First-principles data

compound & space group & theory & remark & result \\
\hline
BaTa18Mo16As4 & P4/mmm, No. 123 & r2SCAN+rVV10 & - & bulk modulus B 170 GPa \\
GaAl5P6 & P31m, No. 157 & DD-r2SCANH with spin-orbit coupling & - & calculated energy band gap 2.68 eV \\
Sr2HfTaO6 & P21/c & r2SCAN & - & magnetic moment 0.00 μB/atom \\
(11-22) Sc3Nb2Bi3 surface & P6_3/mcm, No. 193 & r2SCAN+rVV10 & - & γ_surf 1.30 J/m² \\
CoPd2Pt2 & P2/m, No. 10 & r2SCAN & - & calculated energy band gap 0.00 eV \\
(21-30) TiNbTc surface & P3m1, No. 156 & r2SCAN & - & γ_surf 2.58 J/m² \\
Ac6N5F & C2/m, No. 12 & PBEsol & - & atomic volume 20.3 Å³ per atom \\
Hf2ZrO5Se & P21/c & r2SCAN+rVV10 & - & bulk modulus B 166 GPa \\
Tl2Mg2S3 & R-3m, No. 166 & r2SCAN & - & atomic volume 23.6 Å³ per atom \\
(221) IrPt4Cu9Ga2 surface & P4/mmm, No. 123 & r2SCAN & on (221), C next to Ir, H to Cu and Ir & E_FS(CH4 dissociation, adjacent fragments, r²SCAN) -0.35 eV \\
(01-12) Mg4MnGe3O12 surface & R-3, No. 148 & r2SCAN+U & - & γ_surf 1.38 J/m² \\
KTiW2Si6N12 & P-62m, No. 189 & r2SCAN & - & ρ_calc 5.01 g cm⁻³; energy relative to competing phases 27 meV atom⁻¹; cohesive energy per atom 6.03 eV per atom; DOS(E_F) 0.13 per eV per atom \\